Computed values

## amorphous SiO2 with 4.1 OH per nm², reaction [C4H9O3P]H* + RuO4 → [C4H9O3P]ORuO2(OH)* at a full inhibitor layer of butylphosphonic acid (bound by BuPO3H2 + OH* → PC4H10O3* + H2O; 3.4 per nm²), 1.45 nm² cell, gas at 10 Pa
transition-state theory on rev-vdW-DF2//r2SCAN+rVV10 results
remark: not checked against measurements; one patch of a glass that a learned potential made; the slab has a lower form; with estimated vibrations
Arrhenius activation energy of the reaction from the adsorbed state at 250 °C: 0.94 eV
log10 of the rate constant from the adsorbed state in s⁻¹ at 250 °C: 3.1
common logarithm of the rate coefficient for the reverse process (per second) at 250 °C: -1.3
lg of the reactive collision probability at the surface at 250 °C: -9.2

## bare ruthenium(0001), reaction Ru(cymene)(chd) → C16H21Ru* + H* (by C-H scission; Ru(cymene)(chd) = (1,3-cyclohexadiene)(p-cymene)ruthenium) at a full inhibitor layer of aniline (bound by aniline → C6H6N* + ½ H2; 1.9 per nm²), less one molecule per cell,, at a gas pressure of 10 Pa, in a 1.57 nm² simulation cell
transition-state theory on rev-vdW-DF2//r2SCAN+rVV10 results
remark: not checked against measurements; a higher saddle may lie on the way; crowded by its periodic images; with estimated vibrations
Arrhenius activation energy of the reaction from the adsorbed state at 250 °C: 0.36 eV
log10 of the rate constant from the adsorbed state in s⁻¹ at 250 °C: 9.7